[DFT-r2SCAN] Ca2RuSi2 (space group C2/m, monoclinic): reflectance (450 nm) = 46 %, reflectance (550 nm) = 43 %, reflectance (633 nm) = 43 %, reflectance (650 nm) = 44 %
[r2SCAN + spin-orbit coupling] half-Heusler TiNiPb: valence split off energy = 0.058 eV, valence spin splitting = 0.00 meV, conduction spin splitting = 24 meV, conduction spin splitting coefficient α = 0.41 eV Å
[DFT-r2SCAN] W5Mo (space group C2/m, monoclinic): resistivity times mean free path along worst axis = 9.10 ×10⁻¹⁶ Ω m²
[r2SCAN+rVV10] K3AgCd2Cl9 (space group P-3m1, trigonal): volume = 26.9 Å³ per atom
[DFT-r2SCAN] Na5AgP2 (space group P63/mmc, hexagonal): energy of formation = -0.43 eV per atom
[DFT-r2SCAN] LaYRh4In2 (space group P-6m2, hexagonal): reflectance (450 nm) = 55 %, reflectance (550 nm) = 59 %, reflectance (633 nm) = 60 %, reflectance (650 nm) = 60 %
[r2SCAN+U] Mn3V2O8 (space group I-4): mean Bader charge (Mn) = 1.61 e, mean Bader charge (V) = 2.27 e, mean Bader charge (O) = -1.17 e
[r2SCAN+rVV10] AgAsBr4 (space group C2/c, monoclinic): hole density of states mass = 1.0 m_e, effective density of valence states at 300 K = 2.5e+19 per cm³, distance to the next valence band = 0.00 eV
[DFT-r2SCAN] LiCaBO3 (space group Pbca): quadrupole coupling size (Ca) = 1.23 MHz, highest NQR line (Ca) = 0.257 MHz, field gradient Vzz (B) = 2.71 ×10²¹ V/m², field gradient's asymmetry (B) = 0.04, quadrupole coupling size (B) = 2.66 MHz, highest NQR line (B) = 1.33 MHz
[DFT-HSE06] Al2SbO6 (space group P42/mnm): sizes of the largest moments within atomic spheres (O) = 0.20 μB
[r2SCAN+U] Pb4FeSb3O13 (space group R3m, rhombohedral): computed least direct gap = 1.71 eV, computed band gap with spin-orbit coupling = 1.55 eV
[r2SCAN+rVV10 shifted to the HSE06 gap] Ba8SrSb6 (space group R-3, rhombohedral): computed onset above band gap = 0.58 eV, onset of direct absorption at 10 per μm = 1.62 eV, direct absorption at 589 nm = 15 per μm, efficiency of an ideal solar cell 0.5 μm thick by direct absorption = 13.6 %
[DFT-r2SCAN] Sr6ZnIn3 (space group P21/m, monoclinic): computed band gap = 0.00 eV
[r2SCAN+rVV10] C11H13N5 (space group C2/c): distance to the next valence band = 0.00 eV
[DFT-r2SCAN] Li9Al4 (space group C2/m): permittivity at 633 nm (ε1) = 3.5, permittivity at 633 nm (ε2) = 14
[r2SCAN+rVV10] Rb2Li2PuTe4 (space group C2/m, monoclinic): electron mass (at 5° from a) = 2.9 m_e, electron mass (along b) = 10 m_e, electron mass (at 5° from the normal to the ab plane) = 20 m_e